Computed values

K3TaSeS3 in R3m; r2SCAN; electronic permittivity by r2SCAN 3.80
As2SeS2 in P21/c; r2SCAN; electronic permittivity by r2SCAN 7.69
LaSn6Ru3IrTe6 in R-3; r2SCAN; electronic permittivity by r2SCAN 22.17
BaPbF6 in R-3; r2SCAN; electronic permittivity by r2SCAN 2.58
SnP2Se3S3 in R3; r2SCAN; electronic permittivity by r2SCAN 7.41
BeSiO3 in R-3c; r2SCAN; electronic permittivity by r2SCAN 3.30
LiCaCuSiS4 in Pc; r2SCAN; electronic permittivity by r2SCAN 5.00
As2Se5 in Fdd2; r2SCAN; electronic permittivity by r2SCAN 6.38
BeB2O4 in Pna21; r2SCAN; electronic permittivity by r2SCAN 2.94
YAl7N8 in Cm; r2SCAN; electronic permittivity by r2SCAN 4.62
BeAl2Se4 in I-42m; r2SCAN; electronic permittivity by r2SCAN 5.55
CaMg2P2 in P63/mmc; r2SCAN; electronic permittivity by r2SCAN 7.04
Cs2Te2S in Cc; r2SCAN; electronic permittivity by r2SCAN 6.27
Be2B2O5 in Cm; r2SCAN; electronic permittivity by r2SCAN 2.88
LaNbO4 in P21; r2SCAN; electronic permittivity by r2SCAN 4.97
CaAl2Si2O8 in P-3c1; r2SCAN; electronic permittivity by r2SCAN 2.53